Computed values

AlGa₂Ir₃ in P4/mmm, No. 123 (biaxially strained by +1.5% in the (001) plane) was studied in SevenNet-0 (machine-learned potential) (remark: without LO-TO splitting), where its highest Γ-point phonon frequency equals 318 cm^-1. Within vdW-DF2, Li₆SbO₅I in F4̄3m, No. 216 is found to have a hole effective mass (harmonic mean over directions) of 3.000 m₀, a Hill-averaged shear modulus GH of 29.84 GPa, a Hill Young's modulus EH of 74.83 GPa, a C11 of 81.89 GPa and a C12 of 35.13 GPa.